Simulation summary

At the BLYP level, NbZr4HfN6 (Cm) (+3% (001) biaxial strain) shows a density of states within about 0.4 eV of the Fermi level of 0.400 states/eV per atom, an energy relative to the unstrained cell of 31.35 meV/atom and a mean in-plane stress, positive in tension of 12.80 GPa.
At the PBEsol level, TaNBr (P3m1) (1.5 GPa) shows a density of states within about 0.4 eV of the Fermi level of 0.412 states/eV per atom.
At the PBE+D3(BJ) level, AlB2N3 (P-6m2) shows a density of states within about 0.4 eV of the Fermi level of 0.096 states/eV per atom.
At the PBEsol level, MoNb2N3 (P-6m2) (+1.5% [1-100] uniaxial strain) shows a density of states within about 0.4 eV of the Fermi level of 0.367 states/eV per atom, an energy relative to the unstrained cell of 3.484 meV/atom and a uniaxial stress, positive in tension of 7.261 GPa.
According to LDA, WVGe4 (Pmc21) has a density of states within about 0.4 eV of the Fermi level of 0.408 states/eV per atom.
According to optB88-vdW, Nb5P6 (P63/mcm) has a density of states within about 0.4 eV of the Fermi level of 0.458 states/eV per atom.
At the PBEsol level, AlHf4N3 (P63/mmc) (-0.5% (0001) biaxial strain) shows a density of states within about 0.4 eV of the Fermi level of 0.220 states/eV per atom, an energy relative to the unstrained cell of 0.848 meV/atom and a mean in-plane stress, positive in tension of -2.077 GPa.
According to PBEsol, Hf3Nb3Al6C10 (P-3m1) has a density of states within about 0.4 eV of the Fermi level of 0.198 states/eV per atom.